{"compound": "β-Si3N4", "space_group": "P63/m", "system": "interstitial Zn, charge +2, no free-carrier scattering, averaged over directions", "method": "HSE06 (partly with r2SCAN force constants) + T-matrix and Boltzmann transport", "remark": "the same calculation in r2SCAN missed its lab check on dopants that give free carriers; the defect's scattering is probably a little low; this method makes the pure crystal's conductivity far too high; rough, as an atom is too loosely held to be harmonic", "lattice thermal conductivity at 300 K (1e17 defects/cm³) [W/(m K)]": 204, "lattice thermal conductivity at 300 K (1e18 defects/cm³) [W/(m K)]": 201, "lattice thermal conductivity at 300 K (1e19 defects/cm³) [W/(m K)]": 186, "lattice thermal conductivity at 300 K (1e20 defects/cm³) [W/(m K)]": 128, "lattice thermal conductivity at 300 K (1e21 defects/cm³) [W/(m K)]": 49.7}
{"compound": "AlN(10-10) passivated with one NH2 group on every outermost Al and one H atom on every outermost N", "system": "band of the Si-N stretch of NH bonded to Al and Si (mixed with the skeletal bend at Si bonded to three C and N; bend of NH bonded to three Al; one mode per cell) at the reacting site after the step N-H* + SiMe3(NMe2) → N-SiMe3* + HNMe2, slab model with a cell area of 0.9 nm²", "method": "DFT (PBEsol)", "remark": "the product may have lower forms", "harmonic wavenumber [cm-1]": 905}
{"compound": "interstitial hydrogen near the interface between Si4O5N2 and Si(001)", "system": "host a-Si4O5N2, depth from interface 1: 0.5 Å, bonded neighbors: 1 Si at q = +1, 1 Si at q = -1", "method": "HISS", "remark": "one site in one model; includes a wider rearrangement of the stack; a lower state of another sort isn't counted; the H stays a proton, with its electrons on the stack's own atoms; not converged with the cell's size; the same calculation in HSE06 missed its lab check", "effective correlation energy U (charge 0) [eV]": -1.26}
{"compound": "gaseous IrCl3Br", "system": "name: bromotrichloroiridium", "method": "ωB97M-V//ωB97X-D3(BJ)", "remark": "not checked against measurements; a ground state's spin is unsure", "vertical ionization energy [eV]": 10.36, "adiabatic ionization energy [eV]": 9.24, "vertical electron affinity [eV]": 4.54, "adiabatic electron affinity [eV]": 4.79}
{"compound": "CH3CH2CH adsorbed on Al-terminated RuAl(100)", "method": "rev-vdW-DF2", "shortest bond from adsorbate C to surface Al [Å]": 2.04, "longest C-H bond length within the adsorbate [Å]": 1.12, "longest C-C bond length within the adsorbate [Å]": 1.53}
{"compound": "SiBr3I(ads) on Mo3Si(110) with Si termination", "method": "rev-vdW-DF2", "zero-point energy change on adsorption [eV]": 0.01, "net Bader charge on the adsorbate [e]": -0.08, "work function change on adsorption (one adsorbate per 1.35 nm²) [eV]": -0.33, "highest harmonic wavenumber of the adsorbate [cm-1]": 443}
{"compound": "Mo(110) with one threefold-site O atom per two top-layer Mo atoms (2×1 periodicity)", "system": "C atom (in C5HF6O2; bonded to H and 2 C) of reacted hexafluoroacetylacetone (enol) (split into C5HF6O2 (on Mo) and H (on O)), θ = 0.89 nm⁻²", "method": "r2SCAN ΔSCF on r2SCAN+rVV10 geometries", "remark": "its lab check passed, but had no case like this; other products may be lower", "core-level C 1s binding energy (from the Fermi level, calibrated to one measured line) [eV]": 284.17}
{"compound": "OH-terminated 4H-SiC(0001) (one OH per surface Si atom)", "system": "band of the bend of OH bonded to Si (the higher in wavenumber of 2 such; one mode per cell), slab model with a cell area of 1.0 nm²", "method": "DFT (PBEsol)", "remark": "not checked against measurements; an idealized termination; rough, from few k-points", "infrared intensity (per cell, summed over both in-plane directions) [km/mol]": 1700}
{"compound": "2-atom nickel nucleus on the surface of monolayer WS2", "system": "unreacted adsorbed state", "method": "r2SCAN+rVV10", "remark": "this method missed its lab check", "energy of the heaped or upright form less the flat-lying form [eV]": 1.39}
{"compound": "gaseous AlH(NiPr2)", "system": "name: (diisopropylamido)hydridoaluminium", "method": "ωB97M-V//ωB97X-D3(BJ)", "remark": "not checked against measurements", "vertical ionization energy [eV]": 7.05, "adiabatic ionization energy [eV]": 5.69, "vertical electron affinity [eV]": 0.69, "adiabatic electron affinity [eV]": 1.21, "anion vertical detachment energy [eV]": 1.48}
{"compound": "polar orthorhombic (Pca21) Hf0.5Zr0.5O2 with Y on 6.25% of the cation sites, Gd on 6.25% of the cation sites and compensating vacancies on 3.12% of the O sites", "system": "stress-free, one quasi-random Hf14Zr14Y2Gd2O62 cell", "method": "DFT (r2SCAN)", "remark": "not checked against measurements", "mean optical permittivity": 4.72}
{"compound": "short-circuited Ir(001)/Hf0.5Zr0.5O2(001)/Ir(001) capacitor with the film in the ferroelectric Pca2_1 phase", "system": "8 cation layers thick, ordered alloy, fcc Ir strained to match the film, abrupt interfaces, single domain, polarization relative to cubic fluorite", "method": "LDA on r2SCAN+rVV10 geometries", "remark": "the same calculation in r2SCAN+rVV10 missed its lab check; the electrode is strained by up to 7.4%; an electrode reconstructed; includes any change in the interface's bonding", "change in the electron barrier on polarization switching (pointing away from the electrode minus toward it) [eV]": -0.43}
{"compound": "SiO2 with an underlying Si3N4 layer", "system": "Si atom (bonded to 1 N at 1.61 Å and 3 O at 1.62 to 1.83 Å; 1.7 Å from the defect's centre; 1.5 Å into the amorphous SiO2 from the interface) at an O vacancy (charge 0; 1.4 Å into the amorphous SiO2 from the interface) in a stack", "method": "hybrid DFT (HSE06)", "remark": "one small model of the interface; atoms move off their sites", "intrinsic-atomic-orbital (IAO) charge of Si (ground state) [e]": 1.64}
{"compound": "(001)-oriented polar orthorhombic Hf0.5Zr0.5O2 (space group Pca2_1) between short-circuited (110)-oriented tungsten electrodes", "system": "8 cation planes thick, ordered alloy, bcc W strained to fit the film, abrupt single-domain model, polarization counted from cubic fluorite, polarized from bottom to top, with one O moved from the film's outermost layer into the electrode at the bottom interface, one per 79 Å², neutral cell, planes counted from the interface that the polarization points away from", "method": "r2SCAN+rVV10", "remark": "not checked against measurements; the moved atom left the layer that it was put in", "mean cation Bader charge in cation plane 1 [e]": 2.42, "mean cation Bader charge in cation plane 2 [e]": 2.67, "mean cation Bader charge in cation plane 3 [e]": 2.67, "mean cation Bader charge in cation plane 4 [e]": 2.67, "mean cation Bader charge in cation plane 5 [e]": 2.67, "mean cation Bader charge in cation plane 6 [e]": 2.67}
{"compound": "reaction SiH3Cl* → SiH2Cl* + H* on Si-terminated ZrSi2(021) (axes c < a < b)", "method": "harmonic transition-state theory on r2SCAN+rVV10//rev-vdW-DF2", "remark": "the same calculation in rev-vdW-DF2 missed its lab check on barriers; DFT didn't follow the whole path", "log10 of the forward rate constant in s⁻¹ (200 °C)": 9.4, "log10 of the forward rate constant in s⁻¹ (300 °C)": 9.9, "log10 of the forward rate constant in s⁻¹ (400 °C)": 10.2, "log10 of the backward rate constant in s⁻¹ (300 °C, per site at unit coverages)": -2.0, "log10 of the reaction probability per collision from the gas (300 °C)": -1.9}
{"compound": "gas-phase dissociative electron attachment e⁻ + ZnMe(SiMe3) → ZnMe + SiMe3⁻", "method": "PBE0-D3(BJ)//ωB97X-D3(BJ)", "remark": "not checked against measurements", "thermochemical threshold energy at 0 K [eV]": 2.07}
{"compound": "amorphous mixed oxide of indium, gallium and zinc in the atomic proportions 1:4:1", "system": "O atom (neighbours Ga at 1.92 Å (which has 4 O), In at 2.15 Å (5 O), Ga at 2.18 Å (5 O), In at 2.19 Å (5 O); 2.5 Å from the defect) at an O vacancy (charge +2; the missing O was bonded to 1 In and 2 Ga; nearest metals In at 2.2 Å, Ga at 2.7 Å, Ga at 2.8 Å, In at 3.3 Å and Ga at 3.5 Å)", "method": "HSE06 ΔSCF on r2SCAN geometries", "remark": "not checked against measurements; a learned potential made the glass; without the cell's charged background, about 0.2 eV higher per unit of positive charge", "core-level O 1s binding-energy shift (relative to its element's mean in the defect-free film) [eV]": 0.12}
{"compound": "single N atom inserted into amorphous Ta36Si14N50", "system": "in one cell, at the most stable site, with nearby atoms Si 1.74, Si 1.79, Ta 2.16, Ta 2.18 Å away", "method": "DFT (r2SCAN)", "remark": "a learned potential made the glass", "Bader charge of N [e]": -2.11, "rough partial volume of N [Å³]": 1.3, "largest displacement of a host atom (one of Si) [Å]": 0.37}
{"compound": "a-InGaZnO4", "system": "O atom (bonded to 2 Ga and 1 Zn at 1.83 to 1.95 Å), non-defective cell, melt-quench realization 1", "method": "r2SCAN with semicore states", "remark": "such values missed their lab check; a learned potential made the glass", "quadrupole coupling C_Q of ¹⁷O [MHz]": 4.97}
{"compound": "α-alumina", "space_group": "#167", "system": "Ru_Al, total spin moment of 1 μB in the -2 charge state and 2 μB in the -3 charge state, with a metastable structure in the -2 charge state", "method": "DD-r2SCAN", "remark": "one charge is never the lowest (negative U); such values missed their lab check", "vertical photoionization energy (electron release from charge -3) [eV]": 3.64, "vertical emission energy if radiative (hole capture at charge -3) [eV]": 6.51}
{"compound": "gas-phase reaction CoCl2(CO) → CoCl2 + CO", "method": "CCSD(T)//PBE0-D3(BJ)", "remark": "a ground state's spin is unsure; the program warned about an electronic state", "bond dissociation enthalpy at 298 K [kJ/mol]": 36.0}
{"compound": "(111) surface of copper, initially bare, with 1.5 bromine atoms added per square nanometer", "system": "recoil ejection of Br from the surface, bromine at the very top of the slab, attached through 3 Br–Cu bonds, recoiling perpendicularly outward, 0 K, 0.66 nm² cell", "method": "DFT (r2SCAN)", "remark": "this method missed its lab check on differences between elements' cohesive energies", "frozen-atom removal energy (to take neutral Br far away with every atom frozen) [eV]": 3.22}
{"compound": "intermetallic MoZn6", "space_group": "#225", "method": "rev-vdW-DF2", "remark": "not checked against measurements", "formation energy [eV/atom]": -0.03}
{"compound": "ScCp2 adsorbed on Al/Sc-terminated Al3Sc(111)", "method": "optB88-vdW//rev-vdW-DF2", "remark": "the same calculation in rev-vdW-DF2 missed its lab check", "formation energy (against Sc(s), CH4(g) and H2(g)) [eV]": 7.88}